Calculations on a surface Ti atom (bonded to 9 Ti, and to 3 C, O and Mo of the adsorbate; 0.1 Å above the adsorbate-free surface's top heavy atom) beside reacted Mo(CO)6 (split into C4MoO4 (on Ti), C (on Ti), O (on Ti) and CO (on Ti)) on pristine Ti(0001) (adsorbed at a surface density of 0.84 × 10¹⁴ per cm²) with r2SCAN+rVV10 (remark: other products may be lower) yield a shortest bond length Ti-Ti of 2.74 Å, a longest bond length Ti-Ti of 3.13 Å, a shortest bond length Ti-C (to the adsorbate) of 2.05 Å, a longest bond length Ti-C (to the adsorbate) of 2.12 Å, a bond length Ti-O (to the adsorbate) of 2.23 Å and a bond length Ti-Mo (to the adsorbate) of 2.58 Å.